{"compound": "second transition state in the aqueous cleavage of the Ge-Ge bond of Ge(GeH3)(OH)2-GeH3 (a cluster model of germanium) by F⁻", "system": "1 further explicit water, etchant at 1 mol/L, associative path; at this point: Ge-Ge breaks", "method": "ωB97M-V/SMD//B3LYP-D4", "Ge-Ge Wiberg bond order (bond to the leaving group)": 0.11, "IAO atomic charge at the Ge centre [e]": 1.36, "leaving Ge atom charge (IAO) [e]": -0.38}